| formula | system | functional | remark | net spin on the atom (in its Voronoi cell) [electrons] | net s spin on the atom (in its PAW sphere) [electrons] | net p spin on the atom (in its PAW sphere) [electrons] | net d spin on the atom (in its PAW sphere) [electrons] | net f spin on the atom (in its PAW sphere) [electrons] |
|---|---|---|---|---|---|---|---|---|
| ferroelectric orthorhombic HfO2 | Si(Hf)-La(Hf), charge 0, spin 1/2, about C1 symmetry, nucleus: La with 8 O at 2.32 to 2.90 Å, part of the defect, 4.54 Å from the atom with the most spin | HSE06 | a lower, rearranged state exists; the electron may be partly the host's own | 0.006 | 0.001 | 0.003 | 0.001 | 0.001 |